DFT results

NaYCl4 in Imma by HSE06 => computed band gap 5.7 eV